Computed values

With ωB97M-V/SMD//B3LYP-D4 with no outer waters, we obtain for [Ag(C$_{2}$H$_{3}$N$_{3}$)(H$_{2}$O)$_{2}$]+ (solvent: water) (distorted T-shaped, singlet, ligand bound by 1 ring N, protonated at ring N; ligand, in any protonation state: 1,2,4-triazole) a Wiberg bond index (WBI) for Ag–N(ligand ring) of 0.27, a smallest Ag–O(water) Wiberg bond index (WBI) of 0.06 and a largest Ag–water Wiberg bond order of 0.15. Calculations on aqueous [Ag(C6H4N3)(H2O)] (linear, singlet, ligand bound by 1 ring N; ligand, in any protonation state: benzotriazole) with ωB97M-V/SMD//B3LYP-D4 with no outer waters yield a Wiberg bond index (WBI) for Ag–N(ligand ring) of 0.34 and an Ag–O(H2O) WBI of 0.18.